Simulation summary

[HSE] gallium monoarsenide, Ti interstitial (Tiᵢ), spin-3/2 center with charge +1 and near-Td symmetry: spin population summed over all As atoms = 0.57 electrons, spin population summed over all Ga atoms = 0.35 electrons, spin population summed over all Ti atoms = 2.08 electrons